{"compound": "water-solvated [VO(HPO₄)(H₂O)₄] complex", "system": "distorted octahedral, doublet, ligand bound by 1 phosphoryl O, protonated at phosphoryl O; ligand, in any protonation state: phosphate", "method": "ωB97M-V/SMD//B3LYP-D4 with no outer waters", "net atomic charge of vanadium from intrinsic atomic orbitals [e]": 1.43, "Σq_IAO over the HPO₄ ligand [e]": -1.41, "IAO charge per coordinated H2O (avg.) [e]": 0.13, "net charge on the oxo O atom from IAO population analysis [e]": -0.52, "most positive H atomic charge (IAO) [e]": 0.447, "spin population on V": 1.11}